- Zn3AgLa2 in Fmmm, #69: r2SCAN free-carrier plasma frequency 3.54 eV, rms electron group velocity at EF 3.80 ×10⁵ m/s, ρ·λ 16.5 ×10⁻¹⁶ Ω m², minimum plasma frequency 3.43 eV, Drude plasma energy (maximum over directions) 3.65 eV, ρλ along the most favorable axis 14.2 ×10⁻¹⁶ Ω m²
- Ce3Tl5 in Cmcm: r2SCAN free-carrier plasma frequency 2.15 eV, rms electron group velocity at EF 2.80 ×10⁵ m/s, ρ·λ 31.7 ×10⁻¹⁶ Ω m², minimum plasma frequency 1.91 eV, Drude plasma energy (maximum over directions) 2.35 eV, ρλ along the most favorable axis 27.2 ×10⁻¹⁶ Ω m²
- antiperovskite InTb3N: r2SCAN free-carrier plasma frequency 3.27 eV, rms electron group velocity at EF 5.06 ×10⁵ m/s, ρ·λ 23.3 ×10⁻¹⁶ Ω m²
- Zn2Ni3Ta in P4/mmm, #123: r2SCAN free-carrier plasma frequency 5.22 eV, rms electron group velocity at EF 5.06 ×10⁵ m/s, ρ·λ 10.0 ×10⁻¹⁶ Ω m², minimum plasma frequency 5.03 eV, Drude plasma energy (maximum over directions) 5.31 eV, ρλ along the most favorable axis 9.19 ×10⁻¹⁶ Ω m²